Calculated properties

| Crystal | Space group | Functional | Elastic constant C11 [GPa] | Elastic constant C12 [GPa] | Elastic constant C13 [GPa] | Elastic constant C33 [GPa] | Elastic constant C44 [GPa] |
|---|---|---|---|---|---|---|---|
| PbSnSb2 | R3m | PET-OMAD-S+D3(BJ) (machine-learned potential) | 45.27 | 19.54 | 16.50 | 53.33 | -16.65 |